{"formula": "Mo3 S4 Se2", "sg": "P1", "xc": "DFT (LDA)", "remark": "doubtful: it includes the strain energy of another functional's geometry", "energy of mixing ΔE_mix (reference states: MoSe2 and MoS2, both in space group R3m) [meV/atom]": -1.292}